Computed values

B3LYP-D4/C-PCM with 12 explicit outer waters run on aqueous [Ga(C6H5N3)(OH)(H2O)4]²⁺, octahedral, singlet, ligand bound by 1 ring N, protonated at ring N; ligand, in any protonation state: benzotriazole finished: Ga–N(ligand ring) bond length (mean) = 2.086 Å, mean bond length ⟨Ga–OH⟩ = 1.909 Å, average Ga–O distance to the coordinated water molecules = 2.034 Å, H-bond count with outer waters (solute as donor) = 8, nHB accepted from outer-shell waters = 4